Computed values

orthorhombic germanium monoxide [P2_12_12_1, #19], interstitial O (O_i) | r²SCAN, against HSE06's band edges | acceptor transition level relative to the valence band maximum: 1.11 eV | ionization energy of the deepest defect level, measured from the nearer band edge: 0.53 eV
orthorhombic TaSi [Cmcm, #63], (112) slab | DFT-r2SCAN | surface energy γ: 1.54 J m-2